* (001)-oriented polar orthorhombic Hf$_{0.5}$Zr$_{0.5}$O$_{2}$ (space group Pca2_1) between short-circuited tantalum-terminated TaN(111) electrodes, 8 cation planes thick, ordered alloy, rock-salt TaN strained to fit the film, abrupt single-domain model, polarization counted from cubic fluorite, with 1/2 O removed and 1/2 N added for each outermost cation at its top interface, polarized away from the top interface, at the interface that the polarization points away from: r2SCAN+rVV10 (remark: not checked against measurements; an electrode reconstructed) areal density of contacts between zirconium in the film and nitrogen in the electrode 1.3 per nm², length of the shortest contact between zirconium in the film and nitrogen in the electrode 2.28 Å, ⟨d⟩ of Zr(film)–N(electrode) contacts 2.28 Å, areal density of contacts between hafnium in the film and nitrogen in the electrode 1.3 per nm², length of the shortest contact between hafnium in the film and nitrogen in the electrode 2.53 Å, ⟨d⟩ of Hf(film)–N(electrode) contacts 2.53 Å